DFT results

crystal; space group; case; functional; strain-induced change in total energy [meV/atom]; mean in-plane stress σ∥ (positive = tensile) [GPa]
AlGe2Sb; I-42d; -0.8% biaxial strain in the (001) plane; DFT-PBEsol; 0.995; -0.765